barium cadmium tantalate [P-3m1] / r2SCAN / electron polaron mass: 2.9 m_e
Mg5B3O9F [Pnma], S_F, under the most favorable growth conditions for the defect / r2SCAN with HSE06 band edges / formation energy with Fermi level at valence band top (charge +2): -0.11 eV
InCe3K3Se8 [R-3m] / r2SCAN+rVV10 / field gradient Vzz (K): -1.38 ×10²¹ V/m² / field gradient's asymmetry (K): 0.36 / quadrupole coupling size (K): 2.01 MHz / highest NQR line (K): 1.03 MHz / field gradient Vzz (In): -0.33 ×10²¹ V/m² / field gradient's asymmetry (In): 0.00
ScAuSrSe3 [Cmcm] / r2SCAN / field gradient Vzz (Au): 11.2 ×10²¹ V/m² / field gradient's asymmetry (Au): 0.88